First-principles data

According to r²SCAN + SOC, Ga (Cmcm, No. 63) (r2SCAN-relaxed structure, a < c < b) (remark: the lattice has imaginary phonons at 295 K in one or more functionals) has a Sharvin conductance per unit area through the (001) plane of 1.22 ×10¹⁵ S/m², a Sharvin conductance per unit area through the (100) plane of 0.898 ×10¹⁵ S/m², a Sharvin conductance per unit area through the (010) plane of 0.972 ×10¹⁵ S/m², a Sharvin conductance per unit area through the (110) plane of 0.915 ×10¹⁵ S/m², a Sharvin conductance per unit area through the (101) plane of 1.09 ×10¹⁵ S/m² and a Sharvin conductance per unit area through the (011) plane of 1.15 ×10¹⁵ S/m².
At the r²SCAN + SOC level, B2 LaMg (Pm-3m, No. 221) (r2SCAN-relaxed structure) shows a Sharvin conductance per unit area through the (001) plane of 0.408 ×10¹⁵ S/m², a Sharvin conductance per unit area through the (110) plane of 0.471 ×10¹⁵ S/m² and a Sharvin conductance per unit area through the (111) plane of 0.493 ×10¹⁵ S/m².